Computed values

Calculations on initially bare amorphous Al2O3, after adsorbing 2.7 HCl per nm² (1.11 nm² cell) with r2SCAN+rVV10 (remark: a rebuilt layer, which a real surface needn't reach; one patch of a glass that a learned potential made) yield a valence band maximum of the slab's upper half relative to vacuum of -7.56 eV and an E_LUMO − E_vac for the upper half of the slab of -3.02 eV.
Calculations on initially bare AlN(10-10), after replacing 3.2 N per nm² by 3 Br each (0.93 nm² supercell) with r2SCAN+rVV10 (remark: a rebuilt layer, which a real surface needn't reach) yield a valence band maximum of the slab's upper half relative to vacuum of -6.52 eV and an E_LUMO − E_vac for the upper half of the slab of -2.80 eV.
Calculations on hydroxylated β-Ga2O3(010), with 5.8 terminal OH and 5.8 bridging OH per nm², after replacing 8.7 OH per nm² by F (1.37 nm² cell) with HSE06//r2SCAN+rVV10 (remark: a rebuilt layer, which a real surface needn't reach) yield a valence band maximum of the slab's upper half relative to vacuum of -9.51 eV and an E_LUMO − E_vac for the upper half of the slab of -4.78 eV.
With r2SCAN+rVV10, we obtain for the initially bare GaN(10-10) surface at HF coverage of 1.0 nm⁻² (0.99 nm² supercell) a valence band maximum of the slab's upper half relative to vacuum of -6.34 eV and an E_LUMO − E_vac for the upper half of the slab of -4.31 eV.
With HSE06//r2SCAN+rVV10, we obtain for β-Si₃N₄(0001) terminated by 6.0 OH and 6.0 NH per nm², after substitution of 2.0 OH per nm² by F (1.50 nm² supercell) (remark: the starting surface has a lower form) a valence band maximum of the slab's upper half relative to vacuum of -7.24 eV and an E_LUMO − E_vac for the upper half of the slab of -1.13 eV.
With HSE06//r2SCAN+rVV10, we obtain for an otherwise bare anatase TiO₂(101) slab carrying 5.2 adsorbed HCl per nm² (1.16 nm² supercell) a valence band maximum of the slab's upper half relative to vacuum of -8.72 eV and an E_LUMO − E_vac for the upper half of the slab of -5.42 eV.
With r2SCAN+rVV10, we obtain for H-passivated Si(110) (one H per top Si atom) in which 9.6 H/nm² have been swapped for F (1.25 nm² supercell) (remark: this method missed its lab check on level shifts) a valence band maximum of the slab's upper half relative to vacuum of -6.45 eV and an E_LUMO − E_vac for the upper half of the slab of -5.30 eV.
Calculations on the initially bare bixbyite Y₂O₃(111) surface after replacement of 0.5 O/nm² with Cl (2 Cl per O replaced) (1.94 nm² supercell) with HSE06//r2SCAN+rVV10 yield a valence band maximum of the slab's upper half relative to vacuum of -6.81 eV and an E_LUMO − E_vac for the upper half of the slab of -2.04 eV.
With r2SCAN+rVV10, we obtain for initially bare α-quartz SiO2(0001), closed by siloxane bridges, after adsorbing 2.8 HF per nm² (1.44 nm² cell) (remark: a rebuilt layer, which a real surface needn't reach) a valence band maximum of the slab's upper half relative to vacuum of -8.79 eV and an E_LUMO − E_vac for the upper half of the slab of -2.43 eV.
Calculations on initially clean bixbyite In₂O₃(111) after adsorption of 3.4 HBr/nm² (1.78 nm² supercell) with HSE06//r2SCAN+rVV10 yield a valence band maximum of the slab's upper half relative to vacuum of -7.66 eV and an E_LUMO − E_vac for the upper half of the slab of -5.62 eV.
With HSE06//r2SCAN+rVV10, we obtain for initially bare Si0.5Ge0.5(100), with buckled dimers (p(2×2)), after adsorbing 3.3 F per nm² (1.23 nm² supercell) (remark: one random arrangement of the alloy; r2SCAN+rVV10 missed its lab check on level shifts) a valence band maximum of the slab's upper half relative to vacuum of -6.09 eV and an E_LUMO − E_vac for the upper half of the slab of -5.21 eV.
With r2SCAN+rVV10, we obtain for bare monoclinic HfO2(-111) (1.31 nm² cell) a valence band maximum of the slab's upper half relative to vacuum of -6.84 eV and an E_LUMO − E_vac for the upper half of the slab of -2.36 eV.
Calculations on rearranged fluorinated m-ZrO₂(-111) with surface F, after 4.5 O/nm² are each replaced by 2 F (1.33 nm² supercell) with HSE06//r2SCAN+rVV10 (remark: a rebuilt layer, which a real surface needn't reach) yield a valence band maximum of the slab's upper half relative to vacuum of -9.80 eV and an E_LUMO − E_vac for the upper half of the slab of -3.67 eV.
With HSE06//r2SCAN+rVV10, we obtain for the initially bare InP(110) surface at HF coverage of 0.7 nm⁻² (1.47 nm² supercell) (remark: r2SCAN+rVV10 missed its lab check on level shifts) a valence band maximum of the slab's upper half relative to vacuum of -5.88 eV and an E_LUMO − E_vac for the upper half of the slab of -4.05 eV.
Calculations on initially bare GaAs(110), after adsorbing 4.4 HF per nm² (1.35 nm² cell) with HSE06//r2SCAN+rVV10 (remark: r2SCAN+rVV10 missed its lab check on level shifts) yield a valence band maximum of the slab's upper half relative to vacuum of -6.47 eV and an E_LUMO − E_vac for the upper half of the slab of -4.48 eV.
With HSE06//r2SCAN+rVV10, we obtain for the clean p(2×2)-reconstructed Ge(100) surface with asymmetric (buckled) dimers after uptake of 3.1 N atoms/nm² (1.28 nm² supercell) (remark: a rebuilt layer, which a real surface needn't reach; r2SCAN+rVV10 missed its lab check on level shifts) a valence band maximum of the slab's upper half relative to vacuum of -4.97 eV and an E_LUMO − E_vac for the upper half of the slab of -4.05 eV.
Calculations on wurtzite ZnO(0001) hydroxylated with 5.6 bridging OH per nm², after substitution of 0.9 OH per nm² by Cl (1.08 nm² supercell) with HSE06//r2SCAN+rVV10 (remark: a rebuilt layer, which a real surface needn't reach; the polar slab has an unscreened field) yield a valence band maximum of the slab's upper half relative to vacuum of -5.77 eV and an E_LUMO − E_vac for the upper half of the slab of -2.88 eV.
Calculations on the surface obtained from bare rutile SnO₂(110) by removing 7.0 O per nm² and incorporating 2 Cl for every O lost (1.29 nm² supercell) with r2SCAN+rVV10 (remark: a rebuilt layer, which a real surface needn't reach; sensitive to the slab's thickness) yield a valence band maximum of the slab's upper half relative to vacuum of -7.17 eV and an E_LUMO − E_vac for the upper half of the slab of -6.19 eV.
Calculations on OH-terminated a-InGaZnO₄ (rearranged) after substitution of Cl for 3.4 OH per nm² (1.16 nm² supercell) with HSE06//r2SCAN+rVV10 (remark: a rebuilt layer, which a real surface needn't reach; one patch of a glass that a learned potential made) yield a valence band maximum of the slab's upper half relative to vacuum of -7.92 eV and an E_LUMO − E_vac for the upper half of the slab of -4.65 eV.